Calculated properties

AgCuAl3 (space group #156), (11-20) surface, 4.2 Å thick film | r²SCAN | surface energy: 0.93 J/m2
AuCuSn8 (space group C222), (010) surface, 12.2 Å film | GGA-PBEsol (remark: doubtful: it includes the strain energy of another functional's geometry) | surface energy: 0.50 J/m2
CoNiGe2 (space group #26), (010) surface, 11.7 Å thick film | GGA-PBEsol | surface energy: 2.10 J/m2
InAl4P3As2 (space group Imm2), (100) surface, 8.0 Å film | MACE-MPA-0 (machine-learned potential) | surface energy: 0.67 J/m2
Cu2As (space group #129), (001) surface, 17.8 Å thick film | PET-MAD-S 1.6 (machine-learned potential) | surface energy: 0.75 J/m2
hcp Ru (space group #194), (0001) surface, 12.9 Å thick film | EAM (force field) | surface energy: 3.03 J/m2
MgZnNF (space group #187), (11-20) surface, 3.5 Å thick film | SevenNet-0 (machine-learned potential) | surface energy: 0.49 J/m2
Na2LaLuS4 (space group #12), (010) surface, 6.1 Å thick film | PET-OMat-S+D3(BJ) (machine-learned potential) | surface energy: 1.07 J/m2
LaB6 (space group #221), (111) surface, 7.2 Å thick film | GGA-PBEsol | surface energy: 1.83 J/m2
Co2Pd (space group #164), (11-20) surface, 6.4 Å thick film | DFT-LDA | surface energy: 2.47 J/m2
fluorite-type CoSi2 (space group #225), (111) surface, 15.5 Å thick film | r²SCAN | surface energy: 1.66 J/m2
CdZnSe2 (space group #160), (11-20) surface, 6.2 Å thick film | PET-OMat-S (machine-learned potential) | surface energy: 0.28 J/m2
PdNiAgIn2 (space group #156), (11-20) surface, 4.4 Å thick film | PW91 (remark: doubtful: it includes the strain energy of another functional's geometry) | surface energy: 0.96 J/m2
Hg5S2Se2Te (space group Imm2), (100) surface, 6.5 Å film | GGA-PBEsol | surface energy: 0.23 J/m2
AgReO4 (space group I41/a), (001) surface, 8.7 Å film | GGA-PBEsol (remark: doubtful: it includes the strain energy of another functional's geometry) | surface energy: 0.33 J/m2
GaAlO3 (space group R-3), (11-20) surface, 4.9 Å film | PBE+D3(BJ) (remark: doubtful: it includes the strain energy of another functional's geometry) | surface energy: 1.89 J/m2